According to r2SCAN, intermetallic Mg₂CoGa₃ (space group #63) has a mean atomic volume of 15.6 Å3/atom.

According to Boltzmann equation in r2SCAN, BeZnSn2As4 (space group I-4) (temperature: 300) has an average κ_L at 300 K (BTE, r2SCAN) of 18.34 W/mK, a lattice thermal conductivity along the least conductive direction at 300 K (BTE, r2SCAN) of 16.57 W/mK, a lattice thermal conductivity anisotropy ratio κ_max/κ_min at 300 K (BTE, r2SCAN) of 1.16, a mean relative phonon linewidth at 300 K (BTE, r2SCAN) of 0.44 % and a fractional contribution of intermode tunnelling to κ_ph at T = 300 K from the phonon Boltzmann equation in r2SCAN of 0.25 %.

According to Boltzmann equation in r2SCAN+U, the zinc vanadium oxide ZnV₃O₈ (space group #45) has a κ_C/(κ_P + κ_C) at T = 300 K (r2SCAN+U phonon BTE) of 32.96 % and a mean fractional linewidth ⟨Γ/ω⟩ at T = 300 K from the r2SCAN+U phonon Boltzmann equation of 2.79 %.

At the phonons at Γ and the response to a field (r2SCAN) level, Ba2Zn2Sb2O (space group P63/mmc) shows a static relative permittivity supplied to AMSET of 18.7 and a polar phonon effective energy ħω_eff of 26 meV.

At the r2SCAN+rVV10 level, ZrSnO4 (space group P2/c) shows a total magnetic moment per atom of 0.00 μ_B/atom.

According to r2SCAN, a (32-51)-oriented intermetallic Ag₆Cd surface (space group #148) has a γ_surf of 0.97 J/m².

According to HSE06, CuMgP₂O₇ (space group #2) (remark: without scattering by spins) has a 300 K lattice thermal conductivity (LTC) along a from the Peierls–Boltzmann equation using HSE06 of 4.32 W/mK, a κ_ph,b (300 K, HSE06 BTE) of 4.72 W/mK, a HSE06 κ_ph(300 K) along the crystallographic c axis from the Peierls–Boltzmann equation of 3.30 W/mK, a mean lattice contribution to the thermal conductivity at 300 K with all elements monoisotopic (Boltzmann equation, HSE06) of 4.23 W/mK and a lattice thermal conductivity along the most conductive direction at 300 K from the Boltzmann transport equation with HSE06 of 5.57 W/mK.

According to r2SCAN, intermetallic ScTl (space group #123) has a degree of current spin polarization (negative when minority-spin dominated) of 0.00 %, a lowest Drude plasma frequency in any crystal direction of 3.90 eV, an ω_p (maximum over directions) of 4.75 eV, a product of bulk resistivity and electron mean free path of 15.7 10⁻¹⁶ Ω m², a ρλ along the best axis of 13.8 10⁻¹⁶ Ω m² and a resistivity × electron MFP, worst axis of 21.5 10⁻¹⁶ Ω m².